DFT results

C15H19ClN2Pd (P-1) / r2SCAN+rVV10 / hull distance: 165 meV per atom / E$_{coh}$: 4.70 eV atom⁻¹ / mass density: 1.71 g/cm^3
RaAcCuTe3 (Cmcm) / r2SCAN+rVV10 / hull distance: 26 meV per atom / E$_{coh}$: 4.34 eV atom⁻¹ / mass density: 6.95 g/cm^3 / energy of formation including the spin-orbit interaction: -1.474 eV atom⁻¹